DFT results

| crystal | case | theory | lowest Wiberg bond order from Ru to the ligand's ring N | highest Wiberg bond order from Ru to the ligand's ring N | minimum Ru–water Wiberg bond order | maximum Ru–OH₂ Wiberg bond index |
|---|---|---|---|---|---|---|
| [Ru(C3H4N2)3(H2O)3]³⁺ dissolved in water | octahedral, doublet, ligand bound by 3 ring N, protonated at ring N ×3; ligand, in any protonation state: imidazole | ωB97M-V/SMD//B3LYP-D4 with no outer waters | 0.49 | 0.55 | 0.27 | 0.30 |